Computed values

orthorhombic ordered Mg0.5Zn0.5O [Pmc2_1], Ca-for-Mg substitution, ordered alloy / DD-RSH-CAM (remark: this charge state isn't settled) / minimum Ca–O interatomic distance in charge state +2 2.12 Å / Ca dopant offset from the lattice site at q = +2 0.64 Å
ordered Hf0.5Zr0.5O2 [P2_1], Ca-for-Zr substitution, ordered alloy / DD-RSH-CAM / minimum Ca–O interatomic distance in charge state 0 2.12 Å / Ca dopant offset from the lattice site at q = 0 0.24 Å / minimum Ca–O interatomic distance in charge state -2 2.20 Å / Ca dopant offset from the lattice site at q = -2 0.06 Å